Calculated properties

## tungsten atom in place of aluminum at the Σ5 [001](210) symmetric tilt grain boundary in L12 Al3Sc, one solute atom per 1.12 nm²
RPBE results
remark: not checked against measurements
Rice-Wang ΔW_sep per solute, most favorable free-surface site on either side of the fracture (< 0 embrittling): 0.51 eV

## MoBe12 (I4/mmm), r2SCAN structure
PBEsol results
ballistic-limit conductance per cross-sectional area, current crossing the (001) plane: 0.448 ×10¹⁵ S/m²
ballistic-limit conductance per cross-sectional area, current crossing the (100) plane: 0.308 ×10¹⁵ S/m²
ballistic-limit conductance per cross-sectional area, current crossing the (110) plane: 0.320 ×10¹⁵ S/m²
ballistic-limit conductance per cross-sectional area, current crossing the (101) plane: 0.417 ×10¹⁵ S/m²
ballistic-limit conductance per cross-sectional area, current crossing the (111) plane: 0.400 ×10¹⁵ S/m²

## outward migration of oxygen at the Al/Ir-terminated (110) surface of IrAl, 2.0 O atoms/nm², from its most stable site up to 2.15 Å deep to that on the surface
r²SCAN+rVV10 on rescaled rev-vdW-DF2 geometries results
remark: not checked against measurements
E_a (overall, without ZPE): 0.13 eV

## amorphous InGaZnO4, O atom (bonded to 1 In, 1 Ga and 1 Zn; 3.76 Å from the defect) at interstitial H (charge -1; as a hydroxyl; nearest metals Zn at 2.5 Å, Ga at 2.7 Å, Zn at 2.7 Å, In at 2.8 Å and Zn at 2.8 Å)
r2SCAN results
remark: not checked against measurements; a learned potential made the glass; metals trap two of the electrons, and in HSE06 such forms are almost never as stable as charge +1; includes a lasting rearrangement of the glass; without the cell's charged background, about 0.2 eV higher per unit of positive charge; with the core hole its sign may differ
initial-state contribution to the O 1s binding energy shift from the average over O atoms in the defect-free film: 0.06 eV
change in the atom's initial-state O 1s binding energy on introducing the defect: 0.12 eV

## Hf3Te2 (I4/mmm), r2SCAN structure
HSE06 + Boltzmann transport with a constant relaxation time results
remark: the same calculation in r2SCAN missed its lab check on Hall coefficients for a constant mean free path; without dispersion, so weakly bound layers or chains may lie too far apart; so anisotropic that a polycrystal's value can lie far from the mean
ordinary low-field Hall coefficient R_H for B ∥ a at 295 K (negative for electrons): 8.25 ×10⁻¹⁰ m³/C
ordinary weak-field Hall coefficient at 295 K with the field along the c axis (negative for electron-like carriers): -2.98 ×10⁻¹⁰ m³/C
ordinary Hall effect (OHE) coefficient averaged over orientations at 295 K (weak field, negative for electrons): 4.51 ×10⁻¹⁰ m³/C

## the gas-phase reaction Al(N(CH3)2)F2 → Al(CH3N)F2 + CH3
a collision-limit estimate on ωB97M(2)//PBE0-D3(BJ) with Lindemann falloff results
remark: not checked against measurements
upper bound on the rate constant as log10(k/s⁻¹), 300 °C, 100 Pa N2: -15.0

## RuCp2 adsorbed on Ru(0001) precovered with 1.3 (Cp) per nm², 1.59 nm² cell
rev-vdW-DF2 results
remark: this method missed its lab check on clean surfaces; it binds differently on the clean surface
ΔE_ads relative to the clean surface (positive = weaker adsorption): 0.43 eV

## the gas-phase dissociative electron attachment e⁻ + NiI(NH2) → NiI⁻ + NH2
r²SCAN-D4//ωB97X-D3(BJ) results
remark: not checked against measurements; a ground state's spin is unsure
thermochemical reaction threshold ΔE(0 K): 1.57 eV

## unsupported 6-cation-layer (001) slab cleaved from ferroelectric o-ZrO2 (Pca21), polar axis c, with 2 × (O added as a peroxide) on each face per 27 Å² cell, faces named by its polarization as cut
HSE06 on r²SCAN+rVV10 geometries results
remark: not checked against measurements
bulk energy of the parent phase with respect to monoclinic P21/c bulk: 62.7 meV per cation

## Y substituting for S in free-standing monolayer 2H-MoS2
r²SCAN+rVV10 results
remark: such values missed their lab check
E(0/+) - E_VBM: 0.43 eV
E_CBM - E(0/+): 1.34 eV
ε(+1/0) − E_vac: -5.73 eV
E(−/0) - E_VBM: 1.49 eV
E_CBM - E(−/0): 0.28 eV
ε(0/-1) − E_vac: -4.67 eV

## a-InGaO (In:Ga = 3:1), In atom (bonded to 5 O; to 6 O without the defect; 2.42 Å from the defect) at an O vacancy (charge 0; the missing O was bonded to 4 In; nearest metals In at 1.8 Å, In at 2.2 Å, In at 2.3 Å, In at 2.4 Å and Ga at 3.6 Å)
r2SCAN results
remark: not checked against measurements; a learned potential made the glass; with the core hole its sign may differ
initial-state contribution to the In 1s binding energy shift from the average over In atoms in the defect-free film: 0.34 eV
change in the atom's initial-state In 1s binding energy on introducing the defect: 0.30 eV

## gaseous MoHCl2, name: dichlorohydridomolybdenum
ωB97X-D3(BJ) results
R_Mo–H: 1.691 Å
center-to-ligand Mo-Cl separation: 2.243 Å
Cl–Mo–Cl interatomic angle: 126 °
minimum Cl-Mo-H angle: 111 °
θ_max(Cl–Mo–H): 112 °

## adsorbed BF3 on amorphous SiO2 at an OH coverage of 4.1 groups per nm², coverage 0.69 per nm², reacted: split into BF2 (on O) and F (on Si), 1 B-F bond opened
rev-vdW-DF2//r²SCAN+rVV10 results
remark: the same calculation in r2SCAN+rVV10 missed its lab check; one small patch, and a learned potential made the glass; the surface is metastable, as it has a lower form; other products may be lower
energy of reactive adsorption from the gas phase, negative for exothermic adsorption: -1.27 eV

## amorphous oxide with a metal composition of In:Ga:Zn = 1:1:2, In atom (neighbours O at 2.11, 2.11, 2.19, 2.23 and 2.32 Å; nearest metal Zn at 2.95 Å; 2.37 Å from the defect) at an O vacancy (charge +1; the missing O was bonded to 3 In and 1 Zn; nearest metals In at 2.0 Å, Zn at 2.0 Å, In at 2.4 Å, In at 2.8 Å and Zn at 3.7 Å)
r2SCAN results
remark: a learned potential made the glass; this form is never the stable one in HSE06
local s spin magnetization inside the PAW sphere: 0.011 electrons
n_p↑ − n_p↓ within the atomic PAW sphere: 0.009 electrons
d-orbital spin population in the atom's PAW sphere: 0.003 electrons

## a-SiOC (9 at.% C, H-free, Si42C10O64 supercell), reaction Si-O + HCl → Si-Cl + H-O of one molecule with one Si-O bond, at one 1.68 Å bond picked for a low product, with the attacked Si bonded to 3 O and 1 C, and the leaving O to 2 Si at an angle of 125° to the bond, at the transition state
r²SCAN+rVV10 results
remark: the glass is a bond-switching model
net Bader charge of the silicon atom under attack: 3.07 e
net Bader charge on the departing O: -1.54 e
net Bader charge on the reacting molecule's Cl: -0.63 e
AIM charge on the hydrogen atom being transferred: 0.57 e

## reaction Mo((CH3)3CN)2(N(CH3)2)2* → Mo(CH3C(CH2)(CH3)N)((CH3)3CN)(N(CH3)2)2* + H* on Mo/N-terminated β-Mo2N(001)
r²SCAN+rVV10//rev-vdW-DF2 results
remark: this method puts whole depositions too far uphill
reaction energy E_rxn, non-interacting separate adsorbates: -0.18 eV

## TS for the abstraction SnCl4 + SiH3 → SnCl3 + SiH3Cl in the gas phase, doublet path
ωB97X-D3(BJ) results
interatomic distance R(Sn-Cl) of the cleaving bond: 2.54 Å
Mayer bond order of the breaking Sn–Cl bond: 0.58
interatomic distance R(Si-Cl) of the incipient bond: 2.51 Å
Mayer bond order between the bond-forming Si and Cl atoms: 0.51

## the W adatom on bcc W(110), ideal cut
r2SCAN results
remark: not checked against measurements
Vineyard frequency prefactor, [001] crossing hop: 2.8 THz
ν_imag at the saddle point (magnitude), across [001]: 2.1 THz

## CH3CH2CH2* → CH3CH2CH* + H* step on ruthenium/silicon-terminated CsCl-type RuSi(110)
optB88-vdW//rev-vdW-DF2 results
remark: not checked against measurements
reaction energy E_rxn, non-interacting separate adsorbates: 0.48 eV

## wurtzite AlN (P63mc), N_Al center, net spin 1 μB at charge +1 and 0 μB at charge 0
HSE06 results
remark: such values missed their lab check
ΔE_rel at q = +1, initial geometry q = 0: 1.51 eV
HR factor, q = +1, starting at the q = 0 geometry: 24
ħω_eff, charge state q = +1, along the +1/0 configuration coordinate: 58 meV
ΔE_rel at q = 0, initial geometry q = +1: 0.93 eV
HR factor, q = 0, starting at the q = +1 geometry: 12
ħω_eff, charge state q = 0, along the +1/0 configuration coordinate: 68 meV

## Cl-terminated Si(100)-(2×1) (one Cl per dimer atom), etch step Cl2(g) → Cl (on the site's neighbour Si) + Cl (on the site's own Si), with the surface's Si-Si (the named bond) parted (the first reaction of Cl2 near the Si-Si dimer bond of (*O)(*Si)(*SiCl)SiCl; O inserted in one of its back bonds), 1.18 nm² cell
HSE06-D3(BJ)//r²SCAN+rVV10 results
remark: its k-points omit Γ, so the gap may be too wide
theoretical band gap of the thin slab before the reaction step, including surface states: 2.16 eV
HOMO level of the slab before the etch step (E_vac = 0): -6.61 eV
lowest unoccupied orbital energy of the initial slab on the absolute vacuum scale: -4.45 eV
theoretical transition-state bandgap of the thin slab with surface states: 1.71 eV
theoretical bandgap of the thin slab with surface states in the adsorbed-product configuration: 2.12 eV

## hydrogenated amorphous silicon nitride (SiN:H) with 20% H (modelled as Si44N62H26), reaction Si-N + H2 → Si-H + H-N of one molecule with one Si-N bond, at one 1.71 Å bond picked as typical, with the attacked Si bonded to 4 N, and the leaving N to 3 Si at angles of 111° and 131° to the bond
PBE0-D3(BJ) on r²SCAN+rVV10 geometries results
remark: the glass is a bond-switching model
theoretical HOMO–LUMO gap at Γ of the initial molecule-free cell: 6.01 eV
theoretical Γ-point electronic gap of the cell in the initial state (molecule in place, not yet reacted): 6.03 eV

## amorphous oxide with a metal composition of In:Ga:Zn = 3:1:2, Zn atom (bonded to 4 O at 1.90 to 2.05 Å) (the higher in coupling of 2 such), defect-free, quenched sample 4
LAK on r²SCAN geometries results
remark: such values missed their lab check; a learned potential made the glass
⁶⁷Zn NMR quadrupolar coupling parameter C_Q: 25.0 MHz

## a single Pt adatom on Pt(111)
transition-state theory on RPBE with r²SCAN+rVV10's prefactor results
remark: the same calculation in r2SCAN+rVV10 missed its lab check on barriers
adatom hop rate per path along the easy diffusion direction at 25 °C: 1e+07 s⁻¹
adatom hop rate per path along the easy diffusion direction at 100 °C: 1.2e+08 s⁻¹
adatom hop rate per path along the easy diffusion direction at 250 °C: 2e+09 s⁻¹
adatom hop rate per path along the easy diffusion direction at 400 °C: 9.5e+09 s⁻¹